First-principles data

With HSE06+D3(BJ), we obtain for WSTe (P1) (remark: doubtful: it includes the strain energy of another functional's geometry) an energy relative to the R3m order with 40% unlike pairs of -20.27 meV/atom.